Compound	Symmetry	Method	Result
Y2Ni4ZnSi3	P-4m2	DFT (r2SCAN)	average volume per atom 15 Å^3/atom
Y3Cu2Ga	Cmcm	DFT (r2SCAN)	computed E_gap 0.0 eV
PN5S3F2	R3m	TASK	computed offset of the lowest direct gap above the band gap from the TASK meta-GGA 0.05 eV
AgCd2AlTe4	I-42m	hybrid DFT (HSE06)	net magnetic moment μ 0.0 μ_B/atom